the Bethe-Salpeter equation (on r2SCAN's bands) run on inverse spinel magnesium indium oxide (space group No. 74) finished: Bethe-Salpeter binding energy E_b of the first singlet exciton = 0.220 eV, E(S_1) − E(T_1) = 18.0 meV, energy difference ΔE between the first non-dark singlet state and the lowest singlet state = 220 meV